Computed values

3C-SiC (F-43m), interstitial Ar | HSE06 | r_min(Ar–C), charge state q = +2: 1.74 Å | r_min(Ar–C), charge state q = +1: 1.74 Å | r_min(Ar–C), charge state q = 0: 1.74 Å
diamond (C), Ar interstitial defect (Ar_i) | HSE06 | r_min(Ar–C), charge state q = +2: 1.60 Å | r_min(Ar–C), charge state q = +1: 1.51 Å | r_min(Ar–C), charge state q = 0: 1.46 Å